Task: estimate the r2SCAN meta-GGA result for an O atom (bonded to 2 Ga and 1 Zn; 2.28 Å from the defect) at interstitial H (charge +1; as a hydroxyl; nearest metals Ga at 2.4 Å, Ga at 2.4 Å, Ga at 2.8 Å, Ga at 3.0 Å and Ga at 3.1 Å) in amorphous ternary oxide containing gallium and zinc in a mole ratio of 5 to 1 (remark: such values missed their lab check; a learned potential made the glass).
Answer: quadrupole coupling C_Q of ¹⁷O 5.26 MHz and field-gradient asymmetry η 0.62

Q: What does r2SCAN meta-GGA give for an O atom (neighbours Ga at 1.82 Å (which has 4 O), Zn at 1.87 Å (4 O), Zn at 2.02 Å (4 O); 3.33 Å from the defect) at an O vacancy holding one H (charge -1; as H on metal; the missing O was bonded to 3 Ga; nearest metals Ga at 1.2 Å, Ga at 1.8 Å, Ga at 2.8 Å, Ga at 2.9 Å and Zn at 3.5 Å) in amorphous ternary oxide containing gallium and zinc in a mole ratio of 2 to 1 (remark: such values missed their lab check; a learned potential made the glass; metals trap two of the electrons)?
A: The quadrupole coupling C_Q of ¹⁷O is 5.17 MHz and the field-gradient asymmetry η is 0.62.

Q: What does r2SCAN meta-GGA give for an O atom (bonded to 1 In, 1 Ga and 1 Zn; 3.24 Å from the defect) at interstitial H (charge -1; as a hydroxyl; nearest metals Zn at 2.2 Å, In at 2.4 Å, Zn at 2.4 Å, Zn at 2.7 Å and Zn at 3.0 Å) in amorphous In-Ga-Zn oxide (In:Ga:Zn = 1:1:2) (remark: such values missed their lab check; a learned potential made the glass; it may ionize in a larger cell; metals trap two of the electrons, and in HSE06 such forms are almost never as stable as charge +1; the sign means little, as η is near 1)?
A: The quadrupole coupling C_Q of ¹⁷O is -4.40 MHz and the field-gradient asymmetry η is 0.90.

Q: What does HSE06 on r²SCAN geometries give for an O atom (bonded to 4 In at 2.12 to 2.31 Å) in amorphous In-Ga-Zn oxide (In:Ga:Zn = 3:2:1) (defect-free, quenched sample 7) (remark: such values missed their lab check; a learned potential made the glass)?
A: The quadrupole coupling C_Q of ¹⁷O is -2.01 MHz.

Task: estimate the HSE06 on r²SCAN geometries result for an O atom (bonded to 1 Ga and 3 Zn at 1.90 to 2.03 Å) in amorphous ternary oxide containing gallium and zinc in a mole ratio of 1 to 1 (quenched sample no. 7, free of defects) (remark: such values missed their lab check; a learned potential made the glass).
Answer: quadrupole coupling C_Q of ¹⁷O -2.62 MHz

Task: estimate the LAK on r²SCAN geometries result for an O atom (bonded to 3 Ga; 3.70 Å from the defect) at interstitial H (charge -1; as H on metal; nearest metals Ga at 1.5 Å, In at 2.2 Å, Ga at 2.7 Å, Ga at 3.1 Å and Ga at 3.2 Å) in amorphous ternary oxide containing indium and gallium in a mole ratio of 1 to 5 (remark: such values missed their lab check; a learned potential made the glass; usually not the lowest form at this charge).
Answer: quadrupole coupling C_Q of ¹⁷O 5.06 MHz

Task: estimate the r2SCAN meta-GGA result for an O atom (bonded to 2 Ga and 1 Zn at 1.84 to 2.00 Å) in amorphous In-Ga-Zn-O (In:Ga:Zn = 1:4:1) (quenched sample no. 8, free of defects) (remark: such values missed their lab check; a learned potential made the glass).
Answer: quadrupole coupling C_Q of ¹⁷O 5.27 MHz and field-gradient asymmetry η 0.54

Q: What does HSE06 on r²SCAN geometries give for an O atom (bonded to 1 In, 1 Ga and 2 Zn at 1.85 to 2.17 Å) in amorphous InGaZnO4 (cooled at 3 K/ps) (defect-free, quenched sample 6) (remark: such values missed their lab check; a learned potential made the glass)?
A: The quadrupole coupling C_Q of ¹⁷O is 4.59 MHz.